CsSnIBr2 (#123) by r2SCAN+rVV10 → mean Bader charge (Cs) 0.88 e, mean Bader charge (Sn) 1.11 e, mean Bader charge (I) -0.61 e, mean Bader charge (Br) -0.69 e
Y2NiPt (#26) by r²SCAN → mean Bader charge (Y) 1.62 e, mean Bader charge (Ni) -1.26 e, mean Bader charge (Pt) -1.99 e
ZrTa3Ru4 (#47) by r²SCAN → mean Bader charge (Zr) 1.51 e, mean Bader charge (Ta) 1.19 e, mean Bader charge (Ru) -1.27 e
SrAlCmO4 (#107) by r²SCAN → mean Bader charge (Sr) 1.57 e, mean Bader charge (Al) 2.59 e, mean Bader charge (Cm) 2.07 e, mean Bader charge (O) -1.56 e